Calculated properties

formula & space group & system & theory & remark & result \\
\hline
W$_2$Al & I4/mmm & - & HSEsol+SOC & - & electronic DOS in a window of about ±0.2 eV centered on the Fermi energy 0.570 states/eV per atom; average band velocity magnitude at E$_F$ 4.827 10⁵ m/s \\
CaCu$_2$Sn & R-3m & - & DFT (LDA) & - & electronic DOS in a window of about ±0.2 eV centered on the Fermi energy 0.268 states/eV per atom \\
RuNiAl$_2$ & Fm-3m & - & optB88-vdW & - & electronic DOS in a window of about ±0.2 eV centered on the Fermi energy 0.422 states/eV per atom; average band velocity magnitude at E$_F$ 4.371 10⁵ m/s \\
LiRh2In & Fm-3m & - & DFT-PBEsol & - & electronic DOS in a window of about ±0.2 eV centered on the Fermi energy 0.812 states/eV per atom; average band velocity magnitude at E$_F$ 4.674 10⁵ m/s \\
CaCuO2 & P4/mmm & +0.8% biaxial strain in the (110) plane & DFT-r2SCAN & - & electronic DOS in a window of about ±0.2 eV centered on the Fermi energy 0.173 states/eV per atom; average band velocity magnitude at E$_F$ 6.813 10⁵ m/s; free-carrier plasma energy averaged over all directions 4.327 eV; ρ$_{0λ}$ averaged over transport directions 18.70 10⁻¹⁶ Ω m²; E$_{strain}$ 1.332 meV/atom; mean biaxial stress (tension positive) 2.259 GPa \\
ThSiSe & I4/mmm & +3% shear strain between [110] and [001] & optB88-vdW & - & electronic DOS in a window of about ±0.2 eV centered on the Fermi energy 0.170 states/eV per atom \\
Zr$_2$Fe & Cmcm & - & HSE12s & doubtful: it relaxed to a cell whose proportions differ from the given one's by over 8% & electronic DOS in a window of about ±0.2 eV centered on the Fermi energy 0.636 states/eV per atom; spin polarisation in the vicinity of the Fermi level 13.36 %; largest atomic spin magnetic moment 3.515 Bohr magnetons \\
CdGa$_3$ & P4/mmm & on the lattice of MgGa3 & TM & - & electronic DOS in a window of about ±0.2 eV centered on the Fermi energy 0.328 states/eV per atom; average band velocity magnitude at E$_F$ 14.11 10⁵ m/s \\
W$_2$MoSi & P4$_2$/mmc & on the lattice of V2MoSi & DFT (LDA) & - & electronic DOS in a window of about ±0.2 eV centered on the Fermi energy 0.405 states/eV per atom \\
TaZrCrRu & P4mm & - & DFT-PBEsol & - & electronic DOS in a window of about ±0.2 eV centered on the Fermi energy 0.713 states/eV per atom; average band velocity magnitude at E$_F$ 3.929 10⁵ m/s; spin polarisation in the vicinity of the Fermi level -8.49 %; G$_{VRH}$ 86.82 GPa; aggregate Young's modulus Y (VRH) 228.7 GPa; second-order elastic constant C$_{11}$ 367.8 GPa \\
Sc$_3$RuPt$_2$ & P4/mmm & - & DFT-PBEsol & - & electronic DOS in a window of about ±0.2 eV centered on the Fermi energy 0.369 states/eV per atom; G$_{VRH}$ 58.67 GPa; aggregate Young's modulus Y (VRH) 156.6 GPa; second-order elastic constant C$_{11}$ 220.4 GPa; second-order elastic constant C$_{12}$ 143.0 GPa; second-order elastic constant C$_{13}$ 111.1 GPa \\
Ba$_2$Cu & I4/mmm & on the lattice of Ba2Ag & r²SCAN+SOC & - & electronic DOS in a window of about ±0.2 eV centered on the Fermi energy 0.950 states/eV per atom; average band velocity magnitude at E$_F$ 3.756 10⁵ m/s \\
RuRhInSn & F-43m & - & DFT-r2SCAN & - & electronic DOS in a window of about ±0.2 eV centered on the Fermi energy 0.511 states/eV per atom; average band velocity magnitude at E$_F$ 3.748 10⁵ m/s \\
TiNb5N3 & Cm & - & optB88-vdW & - & electronic DOS in a window of about ±0.2 eV centered on the Fermi energy 0.351 states/eV per atom \\
NiAg$_5$ & Cmmm & - & TM & - & electronic DOS in a window of about ±0.2 eV centered on the Fermi energy 0.392 states/eV per atom \\
Ti$_6$AgGe & P-6m2 & - & MS1 & doubtful: the average over energy may be far from the value at the Fermi level itself, and can even change the other way & electronic DOS in a window of about ±0.2 eV centered on the Fermi energy 1.055 states/eV per atom \\